First-principles data

## Al3NiRu2 [No. 47], uniaxially strained by +2.25% along [100], zero transverse strain
r²SCAN+rVV10 results
density of electronic states g(E) within roughly 0.4 eV on either side of the Fermi level: 0.323 states/eV per atom
energy difference ΔE with respect to the unstrained lattice: 6.853 meV/atom
uniaxial stress (tension positive): 7.451 GPa

## MoS8WZr2 [No. 156], uniaxially strained by -1.5% along [1-100]
PBE+D3(BJ) results
remark: doubtful
density of electronic states g(E) within roughly 0.4 eV on either side of the Fermi level: 0.156 states/eV per atom

## C3Ge3Sn2V4 [No. 156], same cell size and shape as Sn2Si4C3Ge3
GGA-PBEsol results
density of electronic states g(E) within roughly 0.4 eV on either side of the Fermi level: 0.836 states/eV per atom
spin polarisation in the vicinity of the Fermi level: 17.76 %
largest atomic spin magnetic moment: 1.847 μB

## CaO9Pb2Ta3 [No. 123], +1% biaxial (001) strain at constant perpendicular cell length
GGA-PBEsol results
density of electronic states g(E) within roughly 0.4 eV on either side of the Fermi level: 0.357 states/eV per atom
energy difference ΔE with respect to the unstrained lattice: 3.586 meV/atom
mean in-plane stress σ∥ (positive = tensile): 4.711 GPa